Simulation summary

Formula, System, Method, Remark, Result
clean 2×1-reconstructed Si(001) surface, "band of the Si-Sn stretch of SnH3 bonded to Si (mixed with the motion of the slab's own bonds; one mode per cell) at the reacting site after the step SnH4(g) → SnH3* + H* (at the two atoms of one dimer (bare Si and bare Si)), 2.4 nm² per periodic cell", r²SCAN+rVV10, "the product may have lower forms; less sure, as it couples to atoms that were held", harmonic vibrational wavenumber ν̃ 381 cm-1; harmonic frequency with H replaced by D 365 cm-1
α-cristobalite SiO2(101) with 4.9 single silanols per nm², "band of the skeletal bend at C bonded to two C and Si (mixed with the C-C stretch of CH bonded to two C; antisymmetric Si-O stretch of O bonded to two Si; one mode per cell) at the reacting site after the step O-H* + SiPh(OMe)3 → O-SiPh(OMe)2* + MeOH, 1.6 nm² cell", rev-vdW-DF2, such values missed their lab check in r2SCAN+rVV10; the product may have lower forms, harmonic vibrational wavenumber ν̃ 1108 cm-1
m-hafnia, "scandium-carbon pair (Sc_Hf–C_O), charge +3, at a 3-fold site of O, C1 symmetry, local vibrational mode: the highest of 3, mainly a stretch of O-C", r²SCAN, "its lab check passed, but had no case like this", ω_harm 1251 cm-1; vibrational frequency in the harmonic approximation with the defect's C labelled as ¹³C rather than ¹²C 1221 cm-1; harmonic vibrational frequency with ¹⁸O substituted for ¹⁶O at an O site 1.32 Å from the defect C atom 1232 cm-1
β-Si3N4(0001) with 6.0 NH2 and 6.0 NH per nm², "band of the antisymmetric N-H stretch of hydrogen-bonded NH2 bonded to N (mixed with the N-H stretch of NH bonded to Mo and N; one mode per cell) at the reacting site after the step N-MoF5* + N2H4 → N-MoF4(NHNH2)* + HF (earlier: MoF6 binds at N-H and loses F as HF; one surface proton had also moved), 1.5 nm² cell", rev-vdW-DF2, such values missed their lab check in r2SCAN+rVV10; the product may have lower forms, harmonic vibrational wavenumber ν̃ 3415 cm-1